| crystal | system | method | remark | highest energy on the proposed pathway, relative to the vapor-phase reactant [eV] |
|---|---|---|---|---|
| Co(CO)3(NO)* → Co(CO)2(NO)* + CO* over CoSi(100) terminated by Co and Si, I precoverage 4.3 nm⁻² | A = 1.17 nm² | RPBE//rev-vdW-DF2 | the barrier may be far too high, as the top wasn't joined to the reactant; any barrier to entering the layer is left out; no saddle, as the path falls straight to the products | 1.48 |
| reaction O2* → 2 O* on Al-terminated D023-ZrAl3(110) | - | RPBE//rev-vdW-DF2 | it probably has a faster way to split; no saddle, as the path falls straight to the products; a reactant or product has no intact minimum | -2.61 |
| the reaction Ru(CH2CHCHCH2)(CO)3* → Ru(CO)3* + CH2CHCHCH2* on Ru(0001) precovered with 7.5 NH per nm² | 1.59 nm² cell | r²SCAN+rVV10//rev-vdW-DF2 | the same calculation in rev-vdW-DF2 missed its lab check on clean surfaces' barriers; the layer has a lower arrangement that the search missed; no saddle, and the path may rise further | -2.10 |
| reaction Mo(CH2CHCH2)Cp(CO)2* → Mo(cyclo[CCHCHCHCH])(CH2CHCH2)(CO)2* + H* on Mo(321) precovered with 10.8 NH per nm² | A = 1.67 nm² | r²SCAN+rVV10//rev-vdW-DF2 | the same calculation in rev-vdW-DF2 missed its lab check on clean surfaces' barriers; the barrier may be far too high, as the top wasn't joined to the reactant; any barrier to entering the layer is left out; no saddle, as the path falls straight to the products | -0.23 |
| reaction AlH3(N(CH3)3)* → AlH2(N(CH3)3)* + H* on Al-terminated RuAl(100) precovered with 13.0 F per nm² | A = 1.07 nm² | RPBE//rev-vdW-DF2 | the surface itself rearranges; the layer rearranges into a higher form than its reference, and a lower one may exist; no saddle, as the path falls straight to the products; the top lies below the separated reactants or products | -0.85 |
| the reaction Sc(Me-amd)Cp2* → Sc(cyclo[CCHCHCHCH])(Me-amd)(Cp)* + H* on Al/Sc-terminated Al3Sc(111) precovered with 10.3 Sc per nm² | 2.03 nm² cell, Me-amd: N,N'-dimethylacetamidinate | r²SCAN+rVV10//rev-vdW-DF2 | the same calculation in rev-vdW-DF2 missed its lab check on clean surfaces' barriers; the barrier may be far too high, as the path may not begin at the reactant's lowest pose; the surface itself rearranges; the program warned about an electronic state; the barrier may be far too high, as the top wasn't joined to the reactant; no saddle, as the path falls straight to the products | -4.03 |
| dissociation of adsorbed Co(acac)3 into adsorbed Co(acac)2 and adsorbed acac on Co(0001) | acac: acetylacetonate | RPBE//rev-vdW-DF2 | close to its periodic image, so may depend on the cell's size; it probably has a faster way to split; no saddle, and the path may rise further | 2.11 |
| SiH2I2(a) → SiHI2(a) + H(a) on the Si-terminated (10-12) face of NbSi2 | - | optB88-vdW//rev-vdW-DF2 | the same calculation in rev-vdW-DF2 missed its lab check; the barrier may be far too high, as the top wasn't joined to the reactant; it probably has a faster way to split; no saddle, as the path falls straight to the products; further bonds break past the saddle | -0.98 |